Computed values

Q: What does HSE06 give for an O atom (bonded to 2 Si at 1.55 to 1.70 Å with an angle of 166°; 1.6 Å from the defect's centre; 5.4 Å into the amorphous SiO2 from the interface) at a Si dangling bond (backed by three O) (charge +1; 5.6 Å into the amorphous SiO2 from the interface) in a stack of nitrided SiO2 layer on (001)-oriented Si (remark: one small model of the interface)?
A: The ground-state O partial charge from intrinsic atomic orbitals is -0.86 e.